Relaxed structures from a DFT study of cleavage through a sheet of Zn on Ir sites in the (111) plane of Ir (Fm-3m); 3.91 Zn per nm² or 1 per 4 primitive cells of the plane, neutral cell, cut between atomic planes 2.22 Å apart

They can include metastable forms, forms that only their symmetry keeps from distorting, and reference structures, such as a clean host or a free molecule. Many lattices were held, and may come from another functional. Learned potentials proposed many of the starting structures, and made any amorphous part.

A slab (27 Ir and 1 Zn atoms), relaxed in r2SCAN with the first 4 atoms held:
28
Lattice="5.4355 0 0 2.7177 4.7073 0 0 0 25.8" pbc="T T F"
Ir 1.359 0.784 12.907
Ir 4.077 0.784 12.907
Ir 2.718 3.138 12.907
Ir 5.436 3.138 12.907
Ir 1.359 0.784 6.299
Ir 4.077 0.783 6.302
Ir 2.717 3.138 6.302
Ir 5.436 3.138 6.302
Ir 2.719 1.569 8.461
Ir 5.435 1.569 8.461
Ir 4.077 3.921 8.461
Ir 6.795 3.922 8.468
Ir 0.001 0 10.675
Ir 2.717 0 10.675
Ir 1.359 2.352 10.675
Ir 4.077 2.353 10.679
Ir 2.718 1.569 15.135
Ir 5.436 1.569 15.135
Ir 4.077 3.923 15.135
Ir 6.795 3.922 15.108
Ir 0.01 0.005 17.346
Ir 2.708 0.005 17.346
Ir 1.359 2.342 17.346
Ir 4.077 2.353 17.365
Ir 4.077 0.787 19.496
Ir 2.72 3.136 19.496
Ir 5.433 3.136 19.496
Zn 1.359 0.784 19.775

A periodic cell of the crystal with a sheet of the guest (Ir27Zn), relaxed in r2SCAN:
{"group": "R-3m", "cell": {"a": 5.435, "c": 46.618}, "sites": [["Ir", "6c", 0, 0, 0.1427], ["Ir", "6c", 0, 0, 0.2863], ["Ir", "6c", 0, 0, 0.4288], ["Ir", "9e", 0, 0.5, 0], ["Ir", "18h", 0.0002, 0.5001, 0.1428], ["Ir", "18h", 0.0003, 0.5001, 0.5716], ["Ir", "18h", 0.002, 0.501, 0.2857], ["Zn", "3a", 0, 0, 0]]}
